amorphous-phase InGaZnO4, O atom (neighbours Ga at 1.85 Å (which has 5 O), Ga at 1.86 Å (4 O), Zn at 2.11 Å (5 O)), quenched structure 3, no defects, broadening of 1 eV, energy axis shifted so the ZnO peak matches experiment
functional: LAK with a full core hole on r²SCAN geometries
remark: not checked against measurements; a learned potential made the glass
O K-edge absorption intensity at the top of peak 1 of 2 (as a cross section): 1.04 Mb
X-ray absorption cross-section σ at the 2nd of 2 O K-edge peaks: 1.12 Mb